baddeleyite-type HfO2, (Ta_{Hf} + N_{i}) complex, charge -3, spin 1/2, about C1 symmetry, nucleus: Hf with 7 O at 2.04 to 2.65 Å and 1 N at 2.14 Å, 3.02 Å from the atom with the most spin
functional: r2SCAN on HSE06 geometries
remark: hardly checked against measurements for such a metal; the isotropic part lacks core polarization
isotropic component of the ¹⁷⁷Hf hyperfine tensor: -16.4 MHz
¹⁷⁷Hf dipolar HFC A_dip (A∥ = A_iso + 2A_dip): -1.13 MHz

ordered Hf0.5Zr0.5O2 in Pc, (Al_{Zr} + H_{i}) complex, polar orthorhombic phase, Hf and Zr in alternate (001) planes, charge -1, spin 1/2, about C1 symmetry, nucleus: Hf with 7 O at 2.05 to 2.27 Å, 3.28 Å from the atom with the most spin
functional: PBEsol on HSE06 geometries
remark: hardly checked against measurements for such a metal; this charge is never the stable one; the isotropic part lacks core polarization
isotropic component of the ¹⁷⁷Hf hyperfine tensor: -4.85 MHz
¹⁷⁷Hf dipolar HFC A_dip (A∥ = A_iso + 2A_dip): 4.29 MHz

HfSiO4 in I41/amd, (F_{O} + Y_{Hf}) complex, charge +1, spin 1/2, about Cs symmetry, nucleus: Hf with 8 O at 2.04 to 2.27 Å, 2.27 Å from the atom with the most spin
functional: DFT-HSE06
remark: the isotropic part lacks core polarization
isotropic component of the ¹⁷⁷Hf hyperfine tensor: -10.1 MHz
¹⁷⁷Hf dipolar HFC A_dip (A∥ = A_iso + 2A_dip): -0.54 MHz

hexagonal La2O3 in P-3m1, (Hf_{La} + O_{i}) complex, charge +2, spin 1/2, about C1 symmetry, nucleus: Hf with 6 O at 2.05 to 2.27 Å, part of the defect, 3.2 Å from the atom with the most spin
functional: DD-PBE0 on HSE06 geometries
remark: the isotropic part lacks core polarization
isotropic component of the ¹⁷⁷Hf hyperfine tensor: -10.2 MHz
¹⁷⁷Hf dipolar HFC A_dip (A∥ = A_iso + 2A_dip): -0.36 MHz